Computed values

With DFT-HSE06, we obtain for Al on C's site in 3C-SiC [F-43m] (remark: a charge may not be stable; an unsure finite-size correction; not checked against measurements) a transition level above valence band (+5/+4) of 0.08 eV and a transition level below conduction band (+5/+4) of 2.15 eV. Calculations on the reaction O-H* + Mo(NMe2)4 → O-Mo(NMe2)3* + HNMe2 (Mo(NMe2)4 = tetrakis(dimethylamido)molybdenum) at a full inhibitor layer of acetylacetone (enol) (bound by Hacac + OH* → C5H7O2* + H2O; 3.6 per nm²) on non-crystalline Al$_2$O$_3$ with 7.2 surface OH groups per square nanometer (supercell area of 1.11 nm²) with optB88-vdW//r2SCAN+rVV10 (remark: not checked against measurements; a surface atom is drawn up, over an unknown barrier; an unconfirmed saddle; one patch of a glass that a learned potential made; the slab has a lower form) yield a transition-state energy (relative to the separated reactants) of 2.21 eV, an activation barrier (from the adsorbed state) of 3.09 eV and a shift of the transition-state energy by the inhibitor (inhibited less uninhibited surface, each at its best site) of 3.44 eV. With rev-vdW-DF2, we obtain for the NiSi(010) slab with one Cu atom substituted at the Si site 5.0 Å below its Ni/Si-terminated surface (crystal axes b, a, c in order of increasing length) a height of Cu above the clean surface's top atoms of -4.97 Å, a displacement of Cu from the lattice site of 0.05 Å, a distance from Cu to the nearest Ni of 2.40 Å, a distance from Cu to the nearest Si of 2.52 Å, a Bader charge of Cu of 0.02 e and a largest displacement of a host atom of 0.15 Å. Calculations on F_O in amorphous In-Zn oxide (In:Zn = 5:1) (at an O site with original In–O bond lengths of 2.04, 2.06 and 2.08 Å, E$_F$ at the CBM, referenced to ½F$_2$ and ½O$_2$) with HISS (remark: a learned potential made the glass; not checked against measurements; one site in one model; a lower form of another sort isn't counted) yield a formation energy (charge +1) of -1.19 eV. With DD-r2SCAN, we obtain for Y on Hf's site in HfZrO4 [Pc] (net spin 2 μB at charge +1 and 1 μB at charge 0, in a metastable form at charge 0) (remark: the same atoms are lower as another defect; the host also self-traps holes; from an extrapolated curve; such barriers missed their lab check, and real ones can be far lower) a classical capture barrier from the configuration-coordinate curves (hole capture at charge 0) of 0.01 eV and a Marcus capture barrier (hole capture at charge 0) of 0.02 eV. With r2SCAN+rVV10, we obtain for a vacuum-separated ZrO$_2$ (-111) slab containing 5 cation layers and constructed from the monoclinic structure (space group P21/c) (O adatoms bound as peroxide, 4 per 44 Å² on each surface) (remark: not checked against measurements) a surface stress along the cell's 6.76 Å edge (positive if tensile) of -1.29 N/m, a surface stress perpendicular to the cell's 6.76 Å edge (positive if tensile) of -2.22 N/m and a magnitude of the shear surface stress along the cell's 6.76 Å edge of 0.13 N/m. With HSE06 on r2SCAN geometries, we obtain for an In atom (bonded to 6 O at 2.10 to 2.35 Å) in InGaZnO$_4$ in a low-density amorphous state at 5.53 g/cm³ (quenched sample no. 1, free of defects) (remark: such values missed their lab check, which had only other elements; a learned potential made the glass) a quadrupole coupling C_Q of ¹¹⁵In of 244 MHz. Calculations on the dissociation of adsorbed HCOOH into adsorbed HCOO and H on Mo(110) with 1.7 preadsorbed ethylbenzene molecules per nm² (1.75 nm² cell, PhEt: ethylbenzene) with RPBE//rev-vdW-DF2 (remark: the search may have missed a lower arrangement of the layer; the clean surface's cell may differ in width) yield an energy of the transition state less that on the clean surface, both relative to the gas of 0.29 eV. Calculations on the ligand redistribution WOCl$_4$(g) + Si$_2$H$_6$(g) → WH(O)Cl$_3$(g) + SiH$_3$SiH$_2$Cl(g) with transition-state theory with Eckart tunneling on r2SCAN-D4//ωB97X-D3(BJ) (remark: not checked against measurements; part of the path wasn't followed, so the barrier may be higher) yield a log10 of the rate constant in cm³ molecule⁻¹ s⁻¹ (100 °C, high-pressure limit) of -26.2, a log10 of the rate constant in cm³ molecule⁻¹ s⁻¹ (200 °C, high-pressure limit) of -23.7, a log10 of the rate constant in cm³ molecule⁻¹ s⁻¹ (300 °C, high-pressure limit) of -22.1 and a log10 of the rate constant in cm³ molecule⁻¹ s⁻¹ (400 °C, high-pressure limit) of -20.9. Calculations on the dissociation of adsorbed CCHCHC(C)O into adsorbed CCHCHCC and O on Rh(211) with optB88-vdW//rev-vdW-DF2 (remark: the same calculation in rev-vdW-DF2 missed its lab check) yield an activation barrier from the adsorbed reactant of 1.41 eV. With scalar-relativistic LDA, we obtain for an isolated system of one neutral vanadium atom and one neutral iodine atom (lowest electronic state found, relative to the separated-atom limit) (remark: not checked against measurements) an interaction energy (2.2 Å apart) of -3.235 eV. Calculations on H at an interstitial site in a-In$_2$O$_3$ (180-atom cell, configuration 6) with HISS + transition-state theory with r2SCAN prefactors (remark: a learned potential made the glass; the activation energy is too high, to judge by measurements; the highest saddle's energy is only estimated) yield a log10 of the defect's diffusivity in cm²/s (charge +1, at 100 °C) of -20.2, a log10 of the defect's diffusivity in cm²/s (charge +1, at 200 °C) of -16.1, a log10 of the defect's diffusivity in cm²/s (charge +1, at 300 °C) of -13.5 and a log10 of the defect's diffusivity in cm²/s (charge +1, at 400 °C) of -11.6.